Computed values

compound  space group  functional  remark  result
SrZnAsH  P3m1  revTPSS  -  heat of formation -0.74 eV per atom
Sn₂Pt₅  #123  DFT-PBEsol  without LO-TO splitting  maximum zone-center phonon frequency (no LO-TO splitting) 209 cm-1
Pt₃Ru  #65  BEEF-vdW  -  V/N 15.4 Å3/atom
Ta₂SrSO₅  #8  MACE-MPA-0 (machine-learned potential)  -  V/N 16.2 Å3/atom
Sn₂Cu₂Mg  #12  DFT-PBEsol  -  N(E) within ~0.2 eV of EF 0.297 states/eV per atom
In₂Sb₂S₃Te₃  #166  DFT (LDA)  -  V/N 25.4 Å3/atom
scheelite-type strontium molybdate(VI)  #88  evGW0@r2SCAN  -  calculated bandgap 6.37 eV
CaMgRa₂Se₄  #10  r2SCAN+D3(BJ)  -  calculated minimum vertical band gap 2.240 eV